Computed values

crystal & symmetry & case & theory & remark & result \\
\hline
rock-salt ScP & Fm-3m & (110) surface, 11.3 Å film & DFT (PBEsol) & - & density of states within about 0.2 eV of the Fermi energy 0.243 states/eV per atom \\
NaAlSi(100) & P4/nmm, No. 129 & 16.4-Å-thick slab & DFT (PBEsol) & - & density of states within about 0.2 eV of the Fermi energy 0.096 states/eV per atom \\
ThRu₂B₂ & Fddd, No. 70 & - & DFT (PBEsol) & - & density of states within about 0.2 eV of the Fermi energy 0.317 states/eV per atom \\
VPt₂ & - & (001) film, ≈13-Å-thick layer & vdW-DF & - & density of states within about 0.2 eV of the Fermi energy 1.168 states/eV per atom \\
Ni₃Sn(0001) & P6₃/mmc, No. 194 & 10.5-Å-thick slab & DFT-LDA & doubtful & density of states within about 0.2 eV of the Fermi energy 0.833 states/eV per atom \\
Ti2SiGe & P-6m2 & - & revPBE & doubtful & density of states within about 0.2 eV of the Fermi energy 0.466 states/eV per atom \\
Nb2AsP & Imm2 & - & DFT (PBEsol) & doubtful & density of states within about 0.2 eV of the Fermi energy 0.172 states/eV per atom; mean Fermi velocity ⟨vF⟩ 3.136 10⁵ m/s \\
TaMo4 & - & (0001) film, about 14 Å thick ({111} on the underlying cubic axes), with Re for the outermost Mo & DFT (PBE) & doubtful & density of states within about 0.2 eV of the Fermi energy 0.702 states/eV per atom \\
CuSnO2 & P4mm & sheet, 4 layers & LDA+U & doubtful & density of states within about 0.2 eV of the Fermi energy 0.364 states/eV per atom \\
ThCr2Si2-type CeNi₂As₂ & - & - & DFT (PBE) & doubtful & density of states within about 0.2 eV of the Fermi energy 0.371 states/eV per atom; spin polarisation near the Fermi level -4.70 % \\
AuAg3 & P63/mmc & - & revPBE & - & density of states within about 0.2 eV of the Fermi energy 0.295 states/eV per atom \\
Pb₂CGe(112̄0) & R3m, No. 160 & 6.1-Å-thick slab & DFT (PBE) & doubtful: the cells may differ in a second way, such as a distortion that only some of them made, so their differences needn't come from the stated change & density of states within about 0.2 eV of the Fermi energy 0.335 states/eV per atom \\